crystal, space group, case, functional, remark, result
the reaction NH2* + O* → NH* + OH* on Rh(100), -, -, optB88-vdW//rev-vdW-DF2, "the same calculation in rev-vdW-DF2 missed its lab check; the barrier may be too low, as DFT didn't follow the whole path", activation barrier with respect to the separately adsorbed reactants 0.56 eV
ferroelectric lithium tantalate, "R3c, #161", substitutional La on the Li site, DD-RSH-CAM, less sure for a partly filled d or f shell, (+/2+) thermodynamic transition level below the conduction band edge 0.66 eV
InAl7N8, Cm, "Pd on Al's site, an ordered alloy, on the 2a site with 4 N neighbours at a mean 1.91 Å", DFT-r2SCAN, the spin is unsure, "Pd site-projected magnetic moment inside the PAW augmentation sphere, defect charge +2 0.40 μB; Pd site-projected magnetic moment inside the PAW augmentation sphere, defect charge +1 0.82 μB; Pd site-projected magnetic moment inside the PAW augmentation sphere, defect charge 0 1.32 μB; Pd site-projected magnetic moment inside the PAW augmentation sphere, defect charge -1 1.04 μB; Pd site-projected magnetic moment inside the PAW augmentation sphere, defect charge -2 0.62 μB"
O vacancy holding one H in amorphous Ga-Zn oxide (Ga:Zn = 5:1), -, average over 17 sites with 3 Ga around the site, DFT-HSE06, a learned potential made the glass; not checked against measurements; the RPA puts such levels lower in energy; at some sites another trap is over 1 eV lower, "(-/+) thermodynamic transition level below the conduction band edge -0.05 eV; energy of the conduction band minimum relative to the (+1/-1) transition level, after any downhill hop at each charge -0.16 eV"
"silanol-terminated SiO₂ (α-cristobalite, (101) face) with 4.9 single ≡Si–OH sites per nm²", -, "B atom (in a molecule with no bond to the surface; bonded to 3 O) of intact adsorbed B(OEt)3, at a coverage of 0.61/nm²", PBEsol ΔSCF on r²SCAN+rVV10 geometries, not checked against measurements, core-level B 1s binding-energy shift (relative to B bonded to 3 O in gaseous B(OEt)3) 0.93 eV
amorphous In-Ga oxide (In:Ga = 1:5), -, "O atom (bonded to 3 Ga; 3.06 Å from the defect) (the higher in coupling of 2 such) at an O vacancy (charge 0; the missing O was bonded to 1 In and 2 Ga; nearest metals In at 1.8 Å, Ga at 1.8 Å, Ga at 3.0 Å, Ga at 3.1 Å and Ga at 3.5 Å)", LAK on r²SCAN geometries, such values missed their lab check; a learned potential made the glass, C_Q (e²qQ/h) of ¹⁷O 4.80 MHz
amorphous In-Ga-Zn oxide (In:Ga:Zn = 3:1:2), -, "In atom (bonded to 6 O; 3.84 Å from the defect) at an O vacancy holding two H (charge 0; as two H on metals; the missing O was bonded to 4 In; nearest metals In at 2.1 Å, In at 2.2 Å, In at 2.5 Å, In at 2.5 Å and Ga at 3.6 Å)", HSE06 on r²SCAN geometries, "such values missed their lab check, which had only other elements; a learned potential made the glass", indium-115 quadrupolar coupling C_Q 66 MHz
amorphous Zr₂Al₂O₇ with one added Ni atom, -, "net charge +2, mean of the cells", DFT-r2SCAN, not checked against measurements; a learned potential made the glass, migration barrier over 10 Å from the lowest-energy site 2.71 eV
monoclinic hafnium oxide, -, "pair made of a native O interstitial and substitutional Ti on the Hf site, charge -1, spin 1/2, about C1 symmetry, nucleus: Hf with 8 O at 2.05 to 2.33 Å, 2.12 Å from the atom with the most spin", DFT-HSE06, this charge is never the stable one; the isotropic part lacks core polarization, ¹⁷⁷Hf principal hyperfine coupling constant (smallest in magnitude) -25.5 MHz; ¹⁷⁷Hf principal hyperfine coupling constant (middle by magnitude) -26.0 MHz; ¹⁷⁷Hf A-tensor eigenvalue of largest magnitude -27.6 MHz
HfZrO4, Pc, "Mg on Hf's site next to interstitial H, net spin 1 μB at charge -2 and 0 μB at charge -3", DFT-r2SCAN, "one charge is never the lowest (negative U); the pair isn't bound at some charges; one vibration describes it poorly; from an extrapolated curve; such barriers missed their lab check, and real ones can be far lower", "ΔE_b for e⁻ capture (Marcus), initial charge state -2 0.02 eV"
"Si(100)-(2×1), with one H on each dimer atom", -, "band of the antisymmetric B-H stretch of BH2 bonded to B (one mode per cell) at the reacting site after the step Si-H* + B2H6 → Si-B2H5* + H2, 1.2 nm² cell", rev-vdW-DF2, the product may have lower forms, average length of the stretching bonds 1.197 angstrom
TiN(100) (clean surface), -, "surface N atom (bonded to 5 Ti, and to Ti of the adsorbate; level with the adsorbate-free surface's top heavy atom) beside the adsorbed product of the step TiCl3* → TiCl2* + Cl* (earlier: TiCl4 dissociates at its bond to Cl), at a coverage of 0.86/nm²", r²SCAN on r²SCAN+rVV10 geometries, the product may have lower forms, "ground-state QTAIM charge of N -1.83 e; Bader charge on N in the core-hole state, including the charge of the hole -1.52 e"
Cl-terminated Ge(001)-(2×1), -, "reaction SiH2(g) + Cl* → SiH2Cl* (insertion in a surface bond) at a surface Ge atom, surface supercell of 2.56 nm²", HSE06-D3(BJ)//r²SCAN+rVV10 with a ωB97M-V cluster correction, not checked against measurements; a structure isn't fully relaxed; other bonds change too, energy change on going from the separated reactants to the product -3.15 eV
ZB GaN containing 4.17% strontium and 4.17% hafnium (cation basis), -, "relaxed lattice parameters and positions (zero stress), one Ga₄₄Sr₂Hf₂N₄₈ SQS, no configurational averaging", HSE06 on r²SCAN+rVV10 geometries, this method missed its lab check, calculated bandgap (counting any defect levels) 2.30 eV
beta-silicon carbide, -, "substitutional Ag on the Si site, 3C polytype, charge -2, spin 1/2, about C3v symmetry, nucleus: Si with 4 C at 1.87 to 1.89 Å, 4.6 Å from the atom with the most spin, mean of 3 alike", r²SCAN on HSE06 geometries, -, N↑ − N↓ in the atom's Voronoi cell 0.004 electrons
reaction Ir(MeCp)(cod)* → Ir(cyclo[C(CH2)CHCHCHCH])(cod)* + H* on Ir(100), -, "cod: 1,5-cyclooctadiene", rev-vdW-DF2, "this method puts whole depositions too far uphill; an adsorbate's ring lies on the surface, and has nearly left its metal", ΔE_r (each adsorbed species calculated separately) -3.54 eV
"clean Si₀.₇₅Ge₀.₂₅(001)-(2×1), coherently strained to the Si lattice constant (−1.0%)", -, "reaction Pb (adatom) + Si (top layer) → Pb (top layer) + Si (adatom) (an adatom's exchange into the top layer), surface supercell of 2.36 nm²", transition-state theory on r²SCAN+rVV10, not checked against measurements; a structure isn't fully relaxed; one random arrangement of the alloy, "log₁₀ of the first-order rate constant for barrier crossing at 400 °C, in s⁻¹ 2.8; log₁₀ of the first-order rate constant for barrier crossing at 600 °C, in s⁻¹ 5.1; log₁₀ of the first-order rate constant for barrier crossing at 800 °C, in s⁻¹ 6.6; log₁₀ of the first-order rate constant for barrier crossing at 1000 °C, in s⁻¹ 7.6"
gaseous ScCl2(OSiMe3), -, name: dichloro(trimethylsiloxo)scandium, binary-encounter-Bethe (BEB) theory on Hartree-Fock orbitals with an ωB97M-V threshold, not checked against measurements, maximum total electron-impact ionization cross section 22.1 Å²; position of the maximum in the electron ionisation cross-section 74 eV
amorphous In-Zn oxide (In:Zn = 1:3), -, "O atom (bonded to 2 In and 2 Zn; 2.89 Å from the defect) at an O vacancy holding one H (charge +1; as H on metal; the missing O was bonded to 1 In and 3 Zn; nearest metals Zn at 1.7 Å, Zn at 2.2 Å, In at 2.2 Å, Zn at 2.5 Å and Zn at 3.2 Å)", DFT-r2SCAN, such values missed their lab check; a learned potential made the glass, C_Q (e²qQ/h) of ¹⁷O -2.91 MHz; EFG tensor asymmetry 0.14
a-InGaZnO₄ (6.9 OH/nm²), -, "band of the Ga-O stretch of OH bonded to Ga (one mode per cell) at the reacting site after the step O-H* + O-ZnEt* → (O)2Zn* + C2H6 (earlier: ZnEt2 binds at O-H and loses Et as C2H6), simulation cell of 1.2 nm²", DFT-PBEsol, "not checked against measurements; one small patch, and a learned potential made the glass; the product may have lower forms; rough, from few k-points", in-plane IR intensity per cell (x + y) 280 km/mol
MgO(100) (clean surface), -, "surface O atom (bonded to 4 Mg, and to Mo of the adsorbate; 0.5 Å above the adsorbate-free surface's top heavy atom) beside intact adsorbed MoF6, at a coverage of 0.71/nm²", PBEsol ΔSCF on r²SCAN+rVV10 geometries, "its lab check passed, but had no case like this; a bond of the surface opens; less sure, as electrons probably drifted into a level that the hole pulls down", "O 1s BE (vs. E_vac of the adsorbate-free surface, one-point calibration to experiment) 535.44 eV; O 1s binding energy shift relative to the substrate peak 1.40 eV"
intermediate in the aqueous cleavage of the Si-O bond of Si(CH3)2(OH)-OSi(OH)3 (a cluster model of a low-k organosilicate) by OH⁻ with N(CH3)4⁺, -, "3 further explicit waters, etchant at 1 mol/L, its parts already together, associative path; at this point: adduct", B3LYP-D4/C-PCM, -, silicon–oxygen separation along the bond to the leaving group 1.699 angstrom
gas-phase dissociative electron attachment e⁻ + RuH(hfac)(CO)2 → RuH(CO)2⁻ + hfac, -, hfac: hexafluoroacetylacetonato, ωB97M-V//ωB97X-D3(BJ), not checked against measurements, thermochemical threshold at 0 K 3.15 eV
gas-phase abstraction reaction of Cl atoms with RhH(PF₃)₄ to give Rh(PF₃)₄ and HCl, -, -, PBE0-D3(BJ)//ωB97X-D3(BJ), the same calculation in ωB97M-V missed its lab check on activation energies, 298 K activation enthalpy for the doublet channel measured from the separated-reactant asymptote -72.0 kJ mol⁻¹